First-principles data

According to vdW-DF, the Sn<sub>Hf</sub> defect in HfZr<sub>2</sub>S<sub>6</sub> (space group R-3) (site fraction 1/4) (remark: doubtful: it includes the strain energy of another functional's geometry) has a ΔE<sub>sub</sub> of 4.67 eV.
According to HSE06 hybrid DFT, the Sb<sub>As</sub> defect in BaHfAs<sub>2</sub>O<sub>8</sub> (space group P-3) (site fraction 1/6) (remark: doubtful: it includes the strain energy of another functional's geometry) has a ΔE<sub>sub</sub> of 1.28 eV.
According to r2SCAN meta-GGA, SrZn2In (space group R3m) has a cell volume per atom of 25.1 A^3/atom.
At the r2SCAN meta-GGA level, the Si<sub>Sb</sub> defect in ordered InP<sub>0.5</sub>As<sub>0.25</sub>Sb<sub>0.25</sub> (space group P-4m2) (site fraction 1/4) shows a unit-cell parameter a of 4.282 Å, a unit cell dimension c of 12.29 Å, a mean dopant-site bond length (CN = 4) of 2.595 Å and a change in cell volume per atom of -1.601 %.
At the DFT (PBEsol) level, a (010)-oriented slab of Nb<sub>3</sub>WMo<sub>2</sub> (approximately 8 Å in thickness, {100}-oriented in the parent tetragonal frame, rhenium in place of the outermost molybdenum) shows a workfunction of 4.00 eV.
According to OFR2, the point defect Li(i)^{0} in rhombohedral Mg2CoWO6 (space group No. 146) (40-atom supercell, referenced to the pure elements) (remark: doubtful: it includes the strain energy of another functional's geometry) has a defect formation energy of -0.73 eV.
At the MACE-MPA-0 (machine-learned potential) level, CoAg<sub>3</sub>Zn<sub>4</sub> (110) (space group P4/mmm) (film thickness 6.0 Å) shows a surface energy per unit area of 0.99 J/m2.
According to DFT (PBEsol), Fr2Pd3Te4 (space group Fmmm) has a compression modulus of 17 GPa.
At the r2SCAN meta-GGA level, the (100) surface of SrRh2Sn2 (space group I4/mmm) (8.8 Å film) shows an avg. NN distance r<sub>NN</sub> of 2.726 Å, a separation of the film's two opposite outermost atomic planes of 7.235 Å and a shortest interatomic contact of 2.556 Å.
According to r2SCAN meta-GGA, the Al<sub>Ni</sub> defect in MgNi<sub>2</sub>P<sub>2</sub> (space group I4/mmm) (site fraction 1/10) has a unit-cell parameter a of 3.822 Å, a unit cell dimension c of 9.160 Å, a mean dopant-site bond length (CN = 4) of 2.354 Å and a change in cell volume per atom of 2.096 %.
At the DFT (PBEsol) level, Co<sub>5</sub>Pd (space group P-3m1) shows a net spin moment of 1.45 μB/atom.
According to BLYP, a (110)-oriented slab of LaCu<sub>2</sub>SnSb (approximately 9 Å in thickness, {100}-oriented in the parent tetragonal frame, silver in place of the outermost copper) has a workfunction of 3.37 eV.
According to r2SCAN meta-GGA, the (010) surface of YCuO3 (space group Pbcm) (6.1 Å film) has an electron affinity (EA) of 4.86 eV.
At the vdW-DF level, the V<sub>Cu</sub> (q = 0) defect (site 2 of 2) in Ti<sub>4</sub>AgCu<sub>3</sub>Al<sub>4</sub> (space group Amm2) (36-atom host supercell, chemical potentials taken from the elemental phases) (remark: doubtful: it includes the strain energy of another functional's geometry) shows a defect formation energy of 1.07 eV.
According to DFT (PBEsol), K<sub>2</sub>NbCl<sub>2</sub>Br<sub>4</sub> (space group C2/m) has a cell volume per atom of 28.9 A^3/atom.
At the DFT (PBEsol) level, BaAg<sub>4</sub>As<sub>2</sub> (001) (space group P4<sub>2</sub>/mnm) (film thickness 4.3 Å) shows an electron affinity (EA) of 2.08 eV.
At the rev-vdW-DF2 level, ZrSn<sub>2</sub>Se<sub>6</sub> (space group P-31c) shows a unit-cell parameter a of 6.691 Å, a unit cell dimension c of 12.20 Å, a D<sub>calc</sub> of 5.636 g/cm3, an avg. NN distance r<sub>NN</sub> of 2.732 Å and an average bond length from Sn to its 6 closest atoms of 2.748 Å.
At the PBEsol+DMFT level, PdNi<sub>4</sub> (space group C2/m) shows a maximum long-time d-shell magnetic moment in the paramagnetic phase of 0.404 μB, an instantaneous d-shell moment (maximum over sites) of 1.044 μB and a QP mass enhancement of 2.483.
According to DFT (PBEsol), RbFeMo<sub>2</sub>O<sub>8</sub> (space group P-3) (remark: not the ground state) has a unit-cell parameter a of 5.693 Å, a unit cell dimension c of 7.456 Å, a D<sub>calc</sub> of 3.660 g/cm3, an avg. NN distance r<sub>NN</sub> of 1.881 Å and a shortest interatomic contact of 1.725 Å.
At the DFT (PBEsol) level, PtCu<sub>2</sub> (001) (space group I4<sub>1</sub>/amd) (film thickness 16.7 Å) shows a density of states N(E) averaged over approximately E<sub>F</sub> ± 0.2 eV of 0.515 states/eV per atom.
According to PET-OMAD-S (machine-learned potential), ScPtPdZn (100) (space group I-4m2) (film thickness 6.1 Å) has a surface energy per unit area of 1.58 J/m2.
At the MS-PBEl level, Fr<sub>2</sub>MgS<sub>2</sub> (space group Ibam) shows a formation energy per atom of -1.28 eV per atom.
At the HSE06 hybrid DFT level, the Ni<sub>Mn</sub> defect in θ-MnN (site fraction 1/16) shows a ΔE<sub>sub</sub> of 0.87 eV.
According to r2SCAN meta-GGA, the Ge<sub>Si</sub> defect in CaRh<sub>2</sub>Si<sub>2</sub> (space group I4/mmm) (site fraction 1/10) has a unit-cell parameter a of 4.080 Å, a unit cell dimension c of 10.04 Å, a mean dopant-site bond length (CN = 5) of 2.474 Å and a change in cell volume per atom of 0.727 %.
At the MS2 level, a nanosheet of SnHgSe<sub>2</sub> (space group R3m) (layer number N = 1) (remark: doubtful) shows a valence band maximum below the vacuum level of 4.72 eV.
At the DFT (PBEsol) level, the Sc<sub>Ba</sub> defect in scheelite-type BaWO<sub>4</sub> (space group I4<sub>1</sub>/a) (site fraction 1/8) (remark: doubtful: the cell isn't fully relaxed) shows a total spin magnetic moment of the cell of 1 μB and a largest on-site spin moment of 0.181 μB.
At the HSE06 hybrid DFT level, the Al<sub>Cd</sub> defect (next to 1 S, 1 Se and 2 Te) in ordered CdS<sub>0.25</sub>Se<sub>0.5</sub>Te<sub>0.25</sub> (space group Pma2) (site fraction 1/16) shows a ΔE<sub>sub</sub> of 0.63 eV.
At the SevenNet-0 (machine-learned potential) level, TaWNi<sub>12</sub>Ga<sub>2</sub> (space group I4/mmm) shows an isotropic aggregate V<sub>S</sub> of 2.426 km s⁻¹ and an elastic Debye temperature θ<sub>D</sub> of 357.6 K.
At the DFT-LDA level, ordered CaMg<sub>5</sub>Al<sub>1.5</sub>Ga<sub>0.5</sub> (space group C2) (remark: doubtful: it includes the strain energy of another functional's geometry) shows a ΔE<sub>mix</sub> vs. Immm CaMg<sub>5</sub>Ga<sub>2</sub> and Immm CaMg<sub>5</sub>Al<sub>2</sub> of 6.557 meV atom⁻¹.
Measurements on BaTiO3 (tetragonal, P4mm) find a band gap of 3.3 eV. At the AM05 level, BaTiO<sub>3</sub> (space group C222<sub>1</sub>) shows a calculated largest E<sub>g</sub> near the Fermi energy of 2.039 eV and a calculated energy separation between the highest filled and lowest empty states of 2.039 eV.
At the r2SCAN meta-GGA level, a sheet of Ge8SeS3Te4 (remark: doubtful: it includes the strain energy of another functional's geometry) shows a formation energy per atom of -0.01 eV per atom.
According to N12-SX, the (001) surface of NdAsO4 (space group I41/a) (5.7 Å film) has a net spin moment of 0.50 μB/atom.